Simulation summary

Crystal & Symmetry & Theory & ΔE_f [eV atom⁻¹] \\
\hline
Y2PtAuGa4 & Amm2, No. 38 & r²SCAN & -0.88 \\